Computed values

| compound | system | theory | remark | result |
|---|---|---|---|---|
| bare Ru(0001) | tetrakis(dimethylamido)hafnium adsorbed on a full inhibitor layer of diethyl disulfide (bound by Et2S2 → 2 C2H5S*; 2.5 per nm²), 1.57 nm² cell | transition-state theory on r²SCAN+rVV10 | not checked against measurements; with estimated vibrations | log10 of the rate constant of molecular desorption in s⁻¹ (150 °C) 12.2 |
| bare TiN(100) | bis(ethylcyclopentadienyl)ruthenium adsorbed on a full inhibitor layer of methanesulfonic acid (bound by MeSO3H → CH3SO3* + ½ H2; 5.6 per nm²), 1.78 nm² cell | transition-state theory on rev-vdW-DF2//r²SCAN+rVV10 | not checked against measurements; with estimated vibrations | log10 of the rate constant of molecular desorption in s⁻¹ (150 °C) 12.5 |
| amorphous WO3 with 4.1 OH per nm² (a model of tungsten's native oxide), carrying the product of O-H* + Ru(C6H6)(chd) → O-Ru(C6H6)(chd·H)* | H2 adsorbed, slab cell with a surface area of 1.46 nm² | transition-state theory on rev-vdW-DF2//r²SCAN+rVV10 | not checked against measurements; one patch of a glass that a learned potential made | log10 of the rate constant of molecular desorption in s⁻¹ (150 °C) 12.1; log10 of the rate constant of molecular desorption in s⁻¹ (250 °C) 12.1; log10 of the rate constant of molecular desorption in s⁻¹ (350 °C) 12.1; log10 of the rate constant of molecular desorption in s⁻¹ (450 °C) 12.1 |
| a-Si3N4 with 4.3 NH2/nm² and 4.3 NH/nm² | Mo(CO)6 adsorbed on a full inhibitor layer of octylphosphonic acid (bound by OctPO3H2 + NH2* → PC8H18O3* + NH3; 4.3 per nm²), less one molecule per cell,, slab cell with a surface area of 1.16 nm² | transition-state theory on rev-vdW-DF2//r²SCAN+rVV10 | not checked against measurements; one patch of a glass that a learned potential made; the reference layer relaxed to a lower form; the slab has a lower form; with estimated vibrations | log10 of the rate constant of molecular desorption in s⁻¹ (150 °C) 12.6 |
| a-SiO2 with a surface OH coverage of 4.1 per nm² | bis(ethylcyclopentadienyl)ruthenium adsorbed on a full inhibitor layer of octylphosphonic acid (bound by OctPO3H2 + OH* → PC8H18O3* + H2O; 4.1 per nm²), slab cell with a surface area of 1.45 nm² | transition-state theory on optB88-vdW//r²SCAN+rVV10 | not checked against measurements; one patch of a glass that a learned potential made; the slab has a lower form; with estimated vibrations | log10 of the rate constant of molecular desorption in s⁻¹ (150 °C) 9.6; log10 of the rate constant of molecular desorption in s⁻¹ (250 °C) 11.3; log10 of the rate constant of molecular desorption in s⁻¹ (350 °C) 12.4 |
| hydroxylated monoclinic HfO2(-111), with 2.3 terminal OH and 2.3 bridging OH per nm² | HfCl4 adsorbed on a full inhibitor layer of aniline (bound by aniline + OH* → C6H6N* + H2O; 4.6 per nm²), 1.31 nm² cell | transition-state theory on HSE06-D3(BJ)//r²SCAN+rVV10 | not checked against measurements; with estimated vibrations | log10 of the rate constant of molecular desorption in s⁻¹ (150 °C) 12.3 |
| Ge(100)-(2×1) with H-Ge-Ge-H surface dimers (one H per dimer atom) | SiHCl3 adsorbed, slab cell with a surface area of 1.28 nm² | transition-state theory on optB88-vdW//r²SCAN+rVV10 | not checked against measurements | log10 of the rate constant of molecular desorption in s⁻¹ (150 °C) 12.6 |
| bare Cu(111) | isopropoxodimethylaluminium adsorbed on a full inhibitor layer of acetylacetone (enol) (bound by Hacac → C5H7O2* + ½ H2; 2.7 per nm²), 1.48 nm² cell | transition-state theory on optB88-vdW//r²SCAN+rVV10 | not checked against measurements; the inhibitors move aside, over an unknown barrier; with estimated vibrations | log10 of the rate constant of molecular desorption in s⁻¹ (150 °C) 2.2; log10 of the rate constant of molecular desorption in s⁻¹ (250 °C) 5.4; log10 of the rate constant of molecular desorption in s⁻¹ (350 °C) 7.5 |
| amorphous Al2O3 with 7.2 OH per nm², carrying the product of O-H* + RuCpEt(CO)2 → O-RuEt(CO)2* + CpH | H2 adsorbed, slab cell with a surface area of 1.11 nm² | transition-state theory on rev-vdW-DF2//r²SCAN+rVV10 | not checked against measurements; one patch of a glass that a learned potential made; the precursor's own reaction is doubtful; the slab has a lower form | log10 of the rate constant of molecular desorption in s⁻¹ (150 °C) 12.8; log10 of the rate constant of molecular desorption in s⁻¹ (250 °C) 12.7; log10 of the rate constant of molecular desorption in s⁻¹ (350 °C) 12.7; log10 of the rate constant of molecular desorption in s⁻¹ (450 °C) 12.6 |
| clean W(110) surface | bis(cyclopentadienyl)dimethylhafnium adsorbed on a full inhibitor layer of butanethiol (bound by BuSH → C4H9S* + ½ H2; 6.1 per nm²), less one molecule per cell,, slab cell with a surface area of 1.48 nm² | transition-state theory on r²SCAN+rVV10 | not checked against measurements; the reference layer relaxed to a lower form; with estimated vibrations | log10 of the rate constant of molecular desorption in s⁻¹ (150 °C) 12.3 |
| 2×1 reconstruction of the Si0.5Ge0.5 (100) surface terminated with one chlorine per dimerized atom | Si3H8 adsorbed, slab cell with a surface area of 1.22 nm² | transition-state theory on HSE06-D3(BJ)//r²SCAN+rVV10 | not checked against measurements; one random arrangement of the alloy | log10 of the rate constant of molecular desorption in s⁻¹ (150 °C) 12.3 |
| Si(100)-(2×1) with Cl-Si-Si-Cl surface dimers (one Cl per dimer atom) | (cyclopentadienyl)tris(dimethylamido)hafnium adsorbed, slab cell with a surface area of 1.18 nm² | transition-state theory on HSE06-D3(BJ)//r²SCAN+rVV10 | not checked against measurements; an electron probably moves on adsorption | log10 of the rate constant of molecular desorption in s⁻¹ (150 °C) 12.2 |
| Cu2O(100) with 5.6 bridging OH per nm² (a model of copper's native oxide), carrying the product of Ru(C6H6)(chd) → C12H13Ru* + H* (by C-H scission, and then H2O leaves to the gas, taking the surface's OH with it) | H2 adsorbed, slab cell with a surface area of 1.43 nm² | transition-state theory on optB88-vdW//r²SCAN+rVV10 | not checked against measurements; the precursor's own reaction is doubtful | log10 of the rate constant of molecular desorption in s⁻¹ (150 °C) 12.8; log10 of the rate constant of molecular desorption in s⁻¹ (250 °C) 12.9; log10 of the rate constant of molecular desorption in s⁻¹ (350 °C) 13.0; log10 of the rate constant of molecular desorption in s⁻¹ (450 °C) 13.0 |
| AlN(0001), with NH2 on three in four of the top Al atoms and NH3 on the rest, carrying the product of N-H* + Ru(acac)2(CO)2 → N-Ru(acac)(CO)2* + Hacac | H2 adsorbed, slab cell with a surface area of 1.00 nm² | transition-state theory on rev-vdW-DF2//r²SCAN+rVV10 | not checked against measurements; the polar slab has an unscreened field; the precursor's own reaction is doubtful | log10 of the rate constant of molecular desorption in s⁻¹ (450 °C) 13.2 |
| hydroxylated (0001) face of hexagonal La2O3 at an areal OH density of 10.0 nm⁻² | (cyclopentadienyl)tris(dimethylamido)hafnium adsorbed, slab cell with a surface area of 1.20 nm² | transition-state theory on rev-vdW-DF2//r²SCAN+rVV10 | not checked against measurements; includes a rearrangement of the surface; the slab has a lower form; the surface has many forms, and lower ones may exist | log10 of the rate constant of molecular desorption in s⁻¹ (150 °C) 11.9 |